{"compound": "Ba2 S4 V1", "space_group": "I4/mmm", "method": "PBEsol", "bulk modulus K [GPa]": 66}
{"compound": "Y4AgZn", "space_group": "P4/mmm", "system": "(101) surface, 10.2 Å film", "method": "PBEsol", "WF [eV]": 2.97}
{"compound": "Ge2 Hf2 Ti1", "space_group": "P4/mbm", "system": "(101)-oriented surface, 9.8 Å film", "method": "r2SCAN", "D(E) averaged from about 0.2 eV below to about 0.2 eV above EF [states/eV per atom]": 0.870}
{"compound": "BaZn2Si2", "space_group": "I4/mmm", "system": "(100) surface, 4.4 Å film", "method": "PBEsol", "D(E) averaged from about 0.2 eV below to about 0.2 eV above EF [states/eV per atom]": 0.377}
{"compound": "Fr2Se3", "space_group": "Cmc21", "system": "(110) surface, 6.5 Å film", "method": "HSE06", "average nearest-neighbor distance [Å]": 2.846, "z_max − z_min of the slab's atomic positions [Å]": 5.435, "closest atom–atom distance [Å]": 2.358}
{"compound": "Cl1 Mo3 Se7 Ta1", "space_group": "Amm2", "system": "close pair", "method": "rVV10", "D(E) averaged from about 0.4 eV below to about 0.4 eV above EF [states/eV per atom]": 0.543, "pair binding energy (negative = bound) [eV]": 0.331}
{"compound": "Ag1 Mg6 Pt2", "space_group": "P-3m1", "system": "(10-10)-oriented surface, 4.0 Å film", "method": "WC", "remark": "doubtful", "WF [eV]": 2.56}
{"compound": "Ga2 In3 N8 Sc3", "space_group": "C2/m", "system": "C_N center (site 5 of 5), 1 in 24", "method": "DD-r2SCANH", "remark": "doubtful", "calculated largest Eg near the Fermi energy [eV]": 1.235}
{"compound": "Cu1 La2 Si1", "space_group": "R3m", "system": "(11-20)-oriented surface, 4.2 Å film", "method": "HSE06", "calculated Eg [eV]": 0.00}
{"compound": "Al1 P1 Se3", "space_group": "C2/m", "system": "As_P center, 1 in 6", "method": "r2SCAN+D3(BJ)", "calculated largest Eg near the Fermi energy [eV]": 0.925, "calculated energy separation between the highest filled and lowest empty states [eV]": 0.925}
{"compound": "Cu2 Ga1 Y2", "space_group": "Cmmm", "method": "vdW-DF", "remark": "doubtful: it includes the strain energy of another functional's geometry", "formation energy per atom [eV per atom]": -0.40}
{"compound": "ZrNb3Al2C2", "space_group": "P3m1", "method": "HSE06", "D(E) averaged from about 0.4 eV below to about 0.4 eV above EF [states/eV per atom]": 0.292}
{"compound": "CaZnO2", "space_group": "P3121", "system": "(10-10) surface, 11.0 Å film", "method": "HSE06", "electron affinity (EA) [eV]": 2.00}
{"compound": "Ga1 Ge1 Pt2 Sr1", "space_group": "P4/nmm", "system": "neutral V_Sr center, 30-atom cell, from the pure elements", "method": "r2SCAN+SOC", "remark": "doubtful: it includes the strain energy of another functional's geometry", "E_form [eV]": 3.67}
{"compound": "stannite-type CZTS", "system": "Se_Sn center, 1 in 4", "method": "optPBE-vdW", "remark": "doubtful: it includes the strain energy of another functional's geometry", "substitution energy E_sub [eV]": 2.45}
{"compound": "Au2 Cr1 Pd1", "space_group": "P4/mmm", "method": "r2SCAN+rVV10", "D(E) averaged from about 0.4 eV below to about 0.4 eV above EF [states/eV per atom]": 0.619, "spin polarization near the Fermi level [%]": 73.70, "largest local magnetic moment (spin contribution) [Bohr magnetons]": 3.879}